Simulation summary

TiRuBi2O8 (space group Amm2) was studied in PBEsol, where its formation enthalpy equals -1.62 eV/atom.

A (110) slab of Co<sub>5</sub>ScZr<sub>4</sub> (space group #123) (t<sub>film</sub> = 8.9 Å) was studied in PBEsol, where its total magnetic moment per atom equals 0.00 μ_B/atom.

Within r2SCAN, Al<sub>2</sub>MgSe<sub>2</sub>Te<sub>2</sub> (space group #5) is found to have a cell volume per atom of 29.2 Å3/atom.

Within PBEsol, Co substituting for Ni (site 4 of 4) in TiMoNi4Si9 (space group Cm) (1 in 12) is found to have a density of states within about 0.4 eV of the Fermi energy of 0.407 states/eV per atom.

A neutral Se-on-Hg antisite in HgCr2Se4 (space group Fd-3m) (28-atom cell) was studied in PBEsol+DMFT, where its largest lasting magnetic moment of any d shell in the paramagnetic regime equals 3.285 μB and its largest instantaneous d-shell magnetic moment equals 3.497 μB.

Within PBEsol, a neutral indium monovacancy (VIn) in Br<sub>2</sub>CrFIn (space group #123) (30-atom supercell) is found to have a density of states within about 0.4 eV of the Fermi energy of 0.213 states/eV per atom, a DOS spin polarization near E<sub>F</sub> of 99.23 %, a total magnetization of the cell of 23 μB and a largest on-site spin moment of 3.128 μB.

Within r2SCAN, a neutral nickel monovacancy (VNi) (site 5 of 7) in Cr<sub>2</sub>Ni<sub>13</sub> (space group #2) (30-atom supercell) is found to have an average outward breathing displacement of the defect's nearest neighbours of -0.031 Å and a largest atomic shift in the host crystal of 0.142 Å.

BaO<sub>2</sub>Zn (space group #152) was studied in r2SCAN, where its Hill-averaged shear modulus G<sub>H</sub> equals 36.41 GPa, its modulus of elasticity (Hill average) equals 96.63 GPa, its elastic stiffness c11 equals 139.1 GPa, its elastic stiffness c12 equals 74.58 GPa, its elastic stiffness c13 equals 69.14 GPa and its elastic stiffness c33 equals 134.6 GPa.